amorphous In-Ga-Zn oxide (In:Ga:Zn = 5:1:6), O atom (bonded to 3 In and 1 Zn at 2.01 to 2.36 Å), defect-free, quenched sample 7
functional: HSE06 on r2SCAN geometries
remark: such values missed their lab check; a learned potential made the glass
quadrupole coupling C_Q of ¹⁷O: -1.72 MHz

amorphous In-Ga-Zn oxide (In:Ga:Zn = 10:1:1), O atom (bonded to 4 In at 2.10 to 2.21 Å), defect-free, quenched sample 5
functional: r²SCAN
remark: such values missed their lab check; a learned potential made the glass; the sign means little, as η is near 1
quadrupole coupling C_Q of ¹⁷O: -2.22 MHz
field-gradient asymmetry η: 0.95